Calculated properties

DFT (PBEsol) predicts that a neutral C_i center in TaTi3C4 (Cmmm, no. 65) (32-atom host supercell, chemical potentials taken from the elemental phases) has a defect formation energy of 3.93 eV.
DFT (PBEsol) predicts that a neutral V_Te center (next to 1 Mn and 2 Ti) in a sheet of Ti2MnTe6 (27-atom host supercell, chemical potentials taken from the elemental phases) has a defect formation energy of 1.78 eV.
BLYP gives a neutral Pt_i center in BaIrPtO6 (P312, no. 149) (27-atom host supercell, chemical potentials taken from the elemental phases) (remark: doubtful: it includes the strain energy of another functional's geometry) a defect formation energy of 0.99 eV.
HSE06 hybrid DFT gives a neutral V_N center (site 4 of 6) in ScGa4AlN6 (P3m1, no. 156) (36-atom host supercell, chemical potentials taken from the elemental phases) a defect formation energy of 3.69 eV.
r2SCAN meta-GGA gives a neutral As_In center (site 2 of 2) in In2Al2PAs3 (P3m1, no. 156) (32-atom host supercell, chemical potentials taken from the elemental phases) a defect formation energy of 1.82 eV.
SevenNet-0 (machine-learned potential) gives a neutral V_Hf center (site 2 of 2) in Hf2NbCr2C5 (R3m, no. 160) (40-atom host supercell, chemical potentials taken from the elemental phases) a defect formation energy of 6.55 eV.
DFT (PBEsol) gives a neutral As_Fe center in Sr3Cu2Fe2As4 (P-3m1, no. 164) (33-atom host supercell, chemical potentials taken from the elemental phases) a defect formation energy of 0.31 eV.
PET-OMat-S (machine-learned potential) gives a neutral Zr vacancy (next to 12 Co and 4 Zr) in Zr3Co8Ni (Cm) (36-atom cell, from the pure elements) a defect formation energy of 2.61 eV.
HSE06 hybrid DFT gives a neutral Al vacancy in Ga2AlNAs2 (Cm) (36-atom cell, from the pure elements) (remark: doubtful: it includes the strain energy of another functional's geometry) a defect formation energy of 4.70 eV.
optB88-vdW predicts that a neutral Al_As center in Ti6AlAs2 (P31m, no. 157) (27-atom host supercell, chemical potentials taken from the elemental phases) (remark: doubtful: it includes the strain energy of another functional's geometry) has a defect formation energy of 2.14 eV.
HSE06 hybrid DFT predicts that a neutral V_S center (next to 2 As) in a sheet of AsS2 (S-rich limit, 30-atom supercell) (remark: doubtful: it includes the strain energy of another functional's geometry) has a defect formation energy of 0.87 eV.
optB88-vdW predicts that a neutral V_Ag center (site 3 of 3) in Pd2Ag5 (C2/m, no. 12) (Ag-rich limit, 28-atom supercell) (remark: doubtful: it includes the strain energy of another functional's geometry) has a defect formation energy of 0.91 eV.